First-principles data

Formula, Space group, Case, Theory, Remark, Result
polar orthorhombic (Pca21) Hf0.5Zr0.5O2 with La on 18.8% of the cation sites and compensating vacancies on 4.69% of the O sites, -, "stress-free, one quasi-random Hf13Zr13La6O61 cell, single domain, axis 1 the long one and 3 along the polarization as counted from fluorite", r2SCAN+rVV10, not checked against measurements; the polar phase is strongly distorted; functionals disagree widely, piezoelectric constant e33 -0.06 C/m2
Si–Ge oxidation by ClO⁻(aq) in SiGe modeled as the SiH₂(GeH₃)-GeH₃ cluster, -, "stepwise oxidative pathway, 1 M etchant, 3 added explicit waters", PBE0-D3(BJ)/SMD//B3LYP-D4, this method missed its lab check; the change with temperature is unreliable; ωB97M-V's barriers for Ge and SiGe are far above those from measured etch rates, log10 of the per-bond transition state theory rate in s⁻¹ at 80 °C in 1 M etchant 3.9
gaseous CF3C≡CH⁺, -, "doublet, cation of: 3,3,3-trifluoropropyne", ωB97X-D3(BJ), -, highest Hirshfeld spin population on one C atom that bears no H 0.45; lowest Hirshfeld spin population among the fluorine atoms 0.00; most positive spin population of an individual fluorine atom from Hirshfeld analysis 0.03
SiF₂CH₃_ads → SiFCH₃_ads + F_ads on silicon-terminated tetragonal MoSi₂(112), -, -, rev-vdW-DF2, this method missed its lab check; no saddle was found on the path, ΔE_max of the proposed path vs. adsorbed reactant 0.33 eV
p(2×2) asymmetric-dimer model of clean Ge(100), -, "recoil ejection of Ge from the surface, kick 25° from the outward normal at a random open azimuth to the Ge atom, which has 3 Ge-Ge bonds to the surface and is outermost, 1.28 nm² cell at 0 K, one trajectory after a recoil of 6.147 eV", r2SCAN molecular dynamics, -, increase in potential energy at t = 14.36 fs 0.81 eV; increase in potential energy at t = 32.57 fs 2.54 eV; increase in potential energy at t = 52.31 fs 3.71 eV; increase in potential energy at t = 81.89 fs 4.41 eV; increase in potential energy at t = 118.94 fs 4.86 eV; increase in potential energy at t = 172.85 fs 5.26 eV
gaseous Zr(OH)2, -, name: dihydroxozirconium, r2SCAN-D4//ωB97X-D3(BJ), not checked against measurements, vertical photodetachment energy of the anion 0.44 eV
hydroxylated m-ZrO₂(1̄11) slab carrying 4.5 bridging OH per nm², -, "reaction O-H* + Ru(EtCp)2 → O-Ru(EtCp)* + EtCpH (Ru(EtCp)2 = bis(ethylcyclopentadienyl)ruthenium) at a full inhibitor layer of ethanol (bound by EtOH + OH* → C2H5O* + H2O; 4.5 per nm²), less one molecule per cell,, 1.33 nm² surface unit cell, gas-phase pressure of 10 Pa", transition-state theory on r2SCAN+rVV10, not checked against measurements; with estimated vibrations, common logarithm of k_des in s⁻¹ for the volatile product at 250 °C 10.7; log10 of the reactive sticking probability at 250 °C -20.3
LaMg3, Fm-3m, r2SCAN structure, LAK + Boltzmann transport with a constant mean free path, not checked against measurements, "transverse orbital magnetoresistance Δρ/ρ at Bλ = 100 T nm (averaged over three axes) 0.41 %; transverse orbital magnetoresistance Δρ/ρ at Bλ = 1000 T nm (averaged over three axes) 20 %; orbital Δρ/ρ (B ∥ I, three-axis average, Bℓ = 100 T nm) 0.47 %; orbital Δρ/ρ (B ∥ I, three-axis average, Bℓ = 1000 T nm) 22 %"
a shorted capacitor of polar (Pca21) Hf0.5Zr0.5O2 (001) between Ni(001) electrodes, -, "8 cation planes thick, ordered alloy, fcc Ni strained to fit the film, abrupt single-domain model, polarization counted from cubic fluorite, planes counted from the interface that the polarization points away from", r2SCAN+rVV10, not checked against measurements, average Bader charge of the cations in cation plane 7 2.67 e; average Bader charge of the cations in cation plane 8 2.42 e
amorphous SiBCN network in which 8% of the atoms are hydrogen (simulation cell Si₂₈B₂₄N₅₄C₈H₁₀), -, "one NH3 molecule, most stable site in a single supercell, center 2.24 Å from the nearest unperturbed host atom, shortest guest–host distance d(N–Si) = 2.05 Å, static", r2SCAN+rVV10, "the glass is a bond-switching model; for the intact gas, which may also react with the glass", 7th highest harmonic frequency of the guest (host atoms fixed) 760 cm⁻¹; 8th highest harmonic frequency of the guest (host atoms fixed) 730 cm⁻¹; 9th highest harmonic frequency of the guest (host atoms fixed) 330 cm⁻¹; 10th highest harmonic frequency of the guest (host atoms fixed) 320 cm⁻¹; 11th highest harmonic frequency of the guest (host atoms fixed) 270 cm⁻¹; 12th highest harmonic frequency of the guest (host atoms fixed) 190 cm⁻¹
short-circuited TiN(111)/Pca2_1-Hf₀.₅Zr₀.₅O₂(001)/TiN(111) heterostructure with each electrode terminated by its Ti plane, -, "8 cation planes thick, ordered alloy, rock-salt TiN strained to fit the film, abrupt single-domain model, polarization counted from cubic fluorite, with 1 O added for each outermost cation at its top interface, polarized toward the top interface", LDA on r2SCAN+rVV10 geometries, "not checked against measurements; a band edge is near the Fermi level in r2SCAN+rVV10, so carriers may spill into the film; the reference film became distorted at an interface", change in conduction band offset at the top electrode relative to the stoichiometric interface -0.17 eV
the gas-phase dissociative ionization e⁻ + MoO2Cl(OMe) → MoO2(OMe)⁺ + Cl + 2 e⁻, -, -, B2GP-PLYP-D3(BJ)//ωB97X-D3(BJ), not checked against measurements, "Eth (thermochemical, 0 K) 12.74 eV"